When a metal with a share of the trapped electrons at an O vacancy holding one H (charge -1; with two electrons trapped on metals) in amorphous multicomponent oxide with In, Ga and Zn cations in a mole ratio of 2:1:3 is calculated with LAK on r²SCAN geometries (remark: such values missed their lab check, which had only other elements; a learned potential made the glass; most sites may ionize in a larger cell; some sites aren't minima in HSE06; some sites include a lasting rearrangement of the glass; most sites are probably less stable than at charge +1), the unsigned ¹¹⁵In QCC (C_Q), avg. of the 4 sites with In–O CN of 5 is 294 MHz.